First-principles data

Compound & Symmetry & Functional & Remark & Result \\
\hline
cubic AgLi$_{7}$O$_{4}$ & #215 & HSE06 & doubtful: it includes the strain energy of another functional's geometry & mixing enthalpy with respect to Fm-3m Li$_{2}$O and Fm-3m Ag$_{2}$O 85.14 meV per atom \\
Hg5SeTe4 & R3m & Stillinger-Weber (force field) & - & C44 13.56 GPa; ν$_{H}$ 0.346; polycrystalline P-wave velocity 2.806 km/s; aggregate shear-wave velocity V$_{S}$ 1.361 km/s; Debye temperature (elastic) 142.6 K \\